Computed values

formula & system & method & remark & log10 of net reaction events per site per second at 150 °C, disregarding competing reactions & log10 of net reaction events per site per second at 250 °C, disregarding competing reactions & log10 of net reaction events per site per second at 350 °C, disregarding competing reactions & log10 of net reaction events per site per second at 450 °C, disregarding competing reactions \\
\hline
H-passivated 4H-SiC(0001) with one H atom per top-layer Si & reaction Si-H* + HfCp(NMe2)3 → Si-Hf(C5H5)(NMe2)2* + HNMe2 (HfCp(NMe2)3 = (cyclopentadienyl)tris(dimethylamido)hafnium), lateral cell area 0.98 nm², under 10 Pa of gas & transition-state theory on r2SCAN+rVV10 & this method missed its lab check on sticking probabilities; from a constrained structure, not a true saddle; on the hexagonally stacked one of this polytype's two terraces; with estimated vibrations & -20.1 & -17.1 & -15.0 & -13.5 \\